Within rev-vdW-DF2, solid W(C4H6)3 (C4H6 has SMILES C=CC=C) (molecular crystal, space group P63/m, 2 formula units per primitive cell, hypothetical packing copied from the Mo analogue, an ordered model of a disordered crystal) (remark: this method missed its lab check on differences between like compounds; this functional's sublimation energies depend on the pseudopotentials) is found to have an E_sub (no ZPE or thermal corrections) of 95.6 kJ mol⁻¹, a heat of sublimation at 298 K of 90.8 kJ mol⁻¹, a cohesive energy of the crystal relative to unrelaxed molecules of 96.5 kJ mol⁻¹ and a molecular relaxation energy (gas-phase minimum minus isolated molecule at its crystal geometry) of -0.9 kJ mol⁻¹.